(110)-oriented La3SnO surface (Pm-3m) by r2SCAN+rVV10 -> surface energy 1.13 J/m²
Dy3Sc2Ga3O12 (I41/acd) by HSE06 hybrid DFT (remark: 4f levels left out) -> theoretical least direct gap 5.57 eV, theoretical band gap with spin-orbit coupling 5.56 eV
Sr2CaSbBO3 (P63/mmc) by r2SCAN meta-GGA -> magnetic moment 0.00 μB per atom
ordered Ti2W0.5Mo0.5Bi (P4/mmm), face: (0 0 1) by r2SCAN meta-GGA -> mean surface energy of the equilibrium shape 0.91 J/m², share of the equilibrium shape on its main form of face 49 %, flatness of the equilibrium shape 1.67, elongation of the equilibrium shape 1, sphericity of the equilibrium shape 0.81, formation energy of a 5 nm particle 0.089 eV per atom
K2Bi(BO3)(CO3) (R-3m) by r2SCAN+rVV10 -> magnetic moment 0.00 μB per atom
Y2MgTe4 (R-3m) by r2SCAN+rVV10 -> bulk modulus 30 GPa
BaTi3Bi5 (P6/mmm) by r2SCAN+rVV10 -> density 8.59 g/cm³, energy above competing phases 16 meV/atom, cohesive energy 3.77 eV/atom, states at Fermi level 0.45 per eV per atom
CuAu-ordered Ga0.5Al0.5N (P-4m2) by HSE06 hybrid DFT -> volume 10.9 Å³ per atom
MgZnGeSeBrCl3 (Pm) by r2SCAN meta-GGA -> formation energy -1.30 eV per atom
Nb3Ir5 (I4/mmm) by r2SCAN meta-GGA -> shear modulus 172 GPa, Young's modulus 434 GPa
Zr2IrAu2Zn (Amm2), (100) surface by DFT-LDA -> surface energy 1.48 J/m²
FeSbO3 (R-3) by r2SCAN+U -> volume 16.0 Å³ per atom